DFT results

Crystal, Symmetry, Method, Result
monoclinic CoPd2, C2/m, r2SCAN, elastic constant (C46) 8.4 GPa
tetragonal C4MoTi4, I4/m, r2SCAN, elastic constant (C11) 478 GPa; elastic constant (C12) 93.9 GPa; elastic constant (C13) 126 GPa; elastic constant (C33) 420 GPa; elastic constant (C44) 128 GPa; elastic constant (C66) 182 GPa
hexagonal GeN2SnTi4, P-6m2, r2SCAN, elastic constant (C11) 239 GPa; elastic constant (C12) 103 GPa; elastic constant (C13) 132 GPa; elastic constant (C33) 283 GPa; elastic constant (C44) 111 GPa
trigonal B2F2O3Sn, P31m, r2SCAN, elastic constant (C11) 244 GPa; elastic constant (C12) 64.2 GPa; elastic constant (C13) 17.4 GPa; elastic constant (C33) 54.8 GPa; elastic constant (C44) 31.9 GPa; elastic constant (C15) 6.3 GPa